Calculated properties

ThCo2 [R-3m] by r²SCAN => volume per atom 16.2 Å3/atom
GeSbTe$_{2}$I [No. 166] by r2SCAN+rVV10 => total magnetic moment per atom 0.00 μB/atom
garnet-type Mn$_{3}$Al$_{2}$Ge$_{3}$O$_{12}$ by r2SCAN+U (remark: the magnetic order is undecided) => total magnetic moment per atom 0.00 μB/atom
Ga$_{3}$Si$_{4}$S$_{3}$ [No. 164] by r2SCAN+rVV10 => total magnetic moment per atom 0.00 μB/atom
Au$_{7}$In$_{8}$Se$_{16}$I [No. 25] by HSEsol => total magnetic moment per atom 0.00 μB/atom
PbCu16Be7Ge8Te32 [P-4] by HSEsol => crystallographic density D$_{x}$ 5.99 g/cm^3, energy relative to competing phases 27 meV atom⁻¹
Bi$_{12}$Se$_{19}$ [No. 166] by r2SCAN+rVV10 => crystallographic density D$_{x}$ 7.46 g/cm^3, energy relative to competing phases 39 meV atom⁻¹, atomization energy per atom 3.03 eV per atom, Fermi-level density of states 0.13 per eV per atom
TlBaHfTaO$_{6}$ [No. 216] by r²SCAN => total magnetic moment per atom 0.00 μB/atom
Rb$_{2}$Os$_{2}$O$_{9}$ [No. 12] by r²SCAN => mass loss as O$_{2}$ in the first decomposition step 0.8 %
YSbI$_{6}$ [No. 146] by HSE06 => calculated electronic band gap 3.24 eV
hexagonal GeO$_{2}$ by HSE06 => calculated smallest direct gap 5.58 eV, crystallographic density D$_{x}$ 4.11 g/cm^3, energy relative to competing phases 11 meV atom⁻¹; vs experiment: band gap 6.6 eV (hexagonal, quartz type), density 4.2797 g/cm³ (quartz form, X-ray)
HgBe7Te8 [C2] by G0W0 with spin-orbit coupling => calculated electronic band gap 2.66 eV
Hf$_{3}$IrPtCuInSnSb [No. 156], neutral Cu-site vacancy (V$_{Cu}$), Cu-rich chemical potentials by r²SCAN => ΔE$_{f}$ 2.24 eV
Li$_{2}$MnTiO$_{4}$ [No. 91] by r2SCANh => volume per atom 9.5 Å3/atom
Li$_{3}$Sr$_{4}$CuAs$_{4}$ [No. 194] by r2SCAN+rVV10 => total magnetic moment per atom 0.00 μB/atom
PdCr$_{2}$O$_{6}$ [No. 136] by r²SCAN => bulk modulus K 253 GPa
LiBiSe2 [R-3m] by r2SCAN+rVV10 => enthalpy of formation -0.83 eV per atom
Mg$_{20}$Zn$_{7}$Mn$_{8}$O$_{35}$ [No. 148] by r²SCAN => crystallographic density D$_{x}$ 4.74 g/cm^3, energy relative to competing phases 42 meV atom⁻¹, atomization energy per atom 4.84 eV per atom
monoclinic Ga$_{2}$S$_{3}$, (010) surface by r²SCAN => IP 6.32 eV
Ca$_{6}$FeCrN$_{6}$ [No. 146] by r²SCAN => shear modulus 56 GPa, modulus of elasticity 137 GPa
MgNi$_{26}$Pd$_{2}$In$_{8}$Ga$_{3}$N$_{8}$ [No. 6], (001) surface by RPBE => adsorption energy of atomic hydrogen at the GGA-RPBE level -0.24 eV, ΔE_OH* (RPBE) -0.42 eV, E$_{ads}$(H) − E$_{ads}$(OH) (RPBE) 0.18 eV
geikielite (MgTiO$_{3}$) [No. 148] by HSE06 => calculated smallest direct gap 5.33 eV; vs experiment: band gap 3.7 eV (geikielite)
LaMg4Zn [P-6m2], (10-10) surface by RPBE => adsorption energy of atomic nitrogen at the GGA-RPBE level -2.02 eV
Y4N2SF2 [R-3m] by r²SCAN => total magnetic moment per atom 0.00 μB/atom
Ti2ZnO [P63/mmc], (10-11) surface by r²SCAN => γ$_{surf}$ 1.46 J m-2
Cd2BeO3 [Cmc21] by HSE06 => calculated smallest direct gap 2.41 eV
Fe$_{7}$Co$_{12}$Si$_{5}$ [No. 12] by r²SCAN => enthalpy of formation -0.38 eV per atom
Hf$_{4}$C$_{3}$ [No. 221] by r²SCAN => total magnetic moment per atom 0.00 μB/atom
LiAlGeSe$_{4}$ [No. 82] by HSE06 => calculated electronic band gap 2.75 eV
CsSc$_{3}$O$_{5}$ [No. 187] by r2SCAN+rVV10 => total magnetic moment per atom 0.00 μB/atom
ordered CdTe$_{0.25}$S$_{1.75}$ [No. 146] by the study of doping limits (r2SCAN+rVV10, against HSE06's band edges) => VBM-referenced Fermi energy at the hole-doping limit 0.00 eV, n-type Fermi-level limit below E$_{C}$ 1.19 eV
Ag$_{2}$CdSiSeS$_{3}$ [No. 8], H interstitial (H$_{i}$) by the study of a defect (r2SCAN, against HSE06's band edges) => E$_{form}$ (mid-gap Fermi level, growth conditions favoring the defect) 1.43 eV